Simulation summary

At the WC level, iridium rhodium oxide (IrRhO4) (space group No. 65) (remark: doubtful: it includes the strain energy of another functional's geometry) shows an energy of mixing from RhO2 and IrO2 in the P42/mnm structure of -22.81 meV/atom.